AgAlSiS4 (I-4) was studied in r2SCAN+rVV10, where its volume equals 21.0 Å³ per atom.

LiFeF6 (P312, #149) was studied in PBEsol+U, where its net moment equals 0.38 μB per atom.

InGa3P3Sb (P3m1, #156) ((11-20) plane strained biaxially by -1.6%) was studied in r2SCAN (remark: without LO-TO splitting), where its top optical phonon equals 382 cm⁻¹.

Sc3InO (Pmmm, #47) was studied in HISS, where its density of states within about 0.2 eV of the Fermi level equals 0.399 states/eV per atom.

Within r2SCAN+D3(BJ), CaSc2O4 (Cmcm) is found to have a calculated smallest direct gap of 3.490 eV.

Within EAM (force field), Au5Pt (P4/mmm) is found to have a volume of 16.7 Å³ per atom.

Within LDA, MnAlH6 (R-3, #148) is found to have a density of states within about 0.2 eV of the Fermi level of 0.469 states/eV per atom, a spin polarisation near the Fermi level of -87.27 % and a largest spin moment on one atom of 1.581 μB.

Within vdW-DF3-opt2, SrAu2Te2 (I4/mmm, #139) is found to have a calculated band gap of 0.00 eV.